Calculated properties

crystal  symmetry  system  theory  cell volume per atom [Å3/atom]
Ni$_{3}$Pd  Cmmm, orthorhombic  external pressure of 16 GPa  DFT-PBE  11.5